| Compound | Symmetry | Case | Method | Result |
|---|---|---|---|---|
| HfNF | No. 166 | - | r2SCAN+rVV10 | ΔHf -2.76 eV/atom |
| CsGeIBr2 | Amm2 | carriers: electrons | a calculation of masses (PBEsol's bands fitted to HSE06's, with spin-orbit coupling) | smallest principal electron effective mass (HSE06) 0.05 m_e; me* (HSE06, heaviest direction) 1.03 m_e; n-type DOS effective mass md* at the HSE06 level 0.35 m_e; assured conduction-band density of states effective mass at the HSE06 level 0.35 m_e; electron complexity factor (HSE06) 3.6; assured Nv*K* for electrons (HSE06) 3.6 |